First-principles data

the reaction AlHF* → AlH* + F* on Al/Ru-terminated RuAl(110) / rev-vdW-DF2 (remark: this method puts whole depositions too far uphill) / reaction energy relative to isolated adsorbed species, without coadsorbate interactions: 1.36 eV
chlorinated α-Al2O3(0001) with 5.1 terminal Cl/nm² and 5.1 bridging OH/nm², reaction O-H* + Ti(OiPr)4 → O-Ti(OiPr)3* + iPrOH (first ligand exchange), 1.37 nm² simulation cell / RPBE//r2SCAN+rVV10 (remark: not checked against measurements) / reaction energy from separated reactants to separated products: 3.68 eV / reaction energy ΔE, separated reactants → separated products, at the most favorable site found: 3.42 eV / energy of the adsorbed products relative to the separated reactants, before desorption: 3.76 eV / energy cost of desorbing the gaseous product from the surface: -0.08 eV